DFT results

At the r2SCAN meta-GGA level, an In atom (bonded to 4 O; to 5 O without the defect; 2.76 Å from the defect) at an O vacancy holding one H (charge +1; as H on metal; the missing O was bonded to 3 In and 1 Zn; nearest metals Zn at 2.1 Å, In at 2.1 Å, In at 2.6 Å, In at 2.8 Å and Ga at 3.0 Å) in amorphous form of InGaZnO$_4$ (remark: not checked against measurements; a learned potential made the glass; the structure isn't a minimum in HSE06; without the cell's charged background, about 0.2 eV higher per unit of positive charge; with the core hole its sign may differ) shows an initial-state ΔBE(In 1s) vs. the In mean in the defect-free film of 0.56 eV and an In 1s BE shift (initial state only, same atom, defective minus pristine) of 0.28 eV. According to DFT (PBEsol), S at the asymmetric grain boundary (Σ75, 52.2°, (3 $\bar{4}$ 0)/(2 $\bar{1}$1 10)) in face-centered cubic Cu (lowest-energy decoration found, 8.34 solute atoms per nm²) (remark: not checked against measurements; the solute changed the boundary's structure; a lower structure may exist) has a mean solute segregation energy relative to the most stable bulk Cu site (negative for binding) of -1.03 eV. According to r2SCAN meta-GGA, an O atom (bonded to 2 In and 2 Zn; 3.75 Å from the defect) at an O vacancy (charge +2; the missing O was bonded to 2 In and 1 Zn; nearest metals Zn at 2.0 Å, In at 2.4 Å, In at 2.5 Å, In at 3.4 Å and In at 3.5 Å) in In-Ga-Zn oxide (amorphous, 5:1:3 metal atomic ratio) (remark: not checked against measurements; a learned potential made the glass; without the cell's charged background, about 0.2 eV higher per unit of positive charge; with the core hole its sign may differ) has an initial-state ΔBE(O 1s) vs. the O mean in the defect-free film of 0.28 eV and an O 1s BE shift (initial state only, same atom, defective minus pristine) of -0.07 eV. According to ωB97M-V without VV10//ωB97X-D3(BJ), gaseous SiMe3(dmp) (name: (3-dimethylaminopropyl)trimethylsilane) has a net dipole moment of 0.50 D. At the TASK level, V_O defect in the interface region of a-Al$_2$O$_3$ on a-InGaZnO$_4$ (0.4 Å deep in a-Al$_2$O$_3$, measured from interface 2) (remark: one site in one model; shallow levels aren't counted; includes a wider rearrangement of the stack; a lower structure may be missing) shows an only stable charge state within the gap of amorphous InGaZnO$_4$ of 2 e. According to r2SCAN+rVV10, the dangling bond of a carbon antisite (top-layer silicon site, bonded to three carbon atoms) near the polar-face 4H-SiC–SiO$_2$ interface of model 4 (0.9 Å into the 4H-SiC from interface 1, the Si face, (0001), of 4H-SiC against SiO2, total charge 0, reaction: among the atoms of C• + NH3, a step that breaks Si-N and forms C-N) (remark: one path at one site in one model; a more direct path may be much lower; not checked against measurements) has a ΔE$_{TS}$ vs. DB⁰ + NH$_3$(g) of 0.58 eV. At the RPBE//rev-vdW-DF2 level, NbF$_2$* → NbF* + F* on the Si-terminated NbSi$_2$(10$\bar{1}$2) surface (remark: the surface itself rearranges; the saddle has no imaginary mode on a rigid slab) shows an E$_a$ from the adsorbed reactant of 0.39 eV. According to ωB97M-V/SMD//B3LYP-D4 with no outer waters, the aqueous ligand substitution [Ta(C$_3$H$_2$O$_4$)(OH)$_3$(H$_2$O)] + C$_3$H$_4$O$_4$ → [Ta(C$_3$H$_2$O$_4$)(C$_3$H$_3$O$_4$)(OH)$_2$(H$_2$O)] + H$_2$O (ligand, in any protonation state: malonate) (remark: not checked against measurements, and ωB97M-V/SMD's mean absolute error on binding constants is 8.1 log units) has a log_10 K (25 °C) of -2.9 and a ΔG°_rxn(25 °C) of 16.7 kJ mol⁻¹.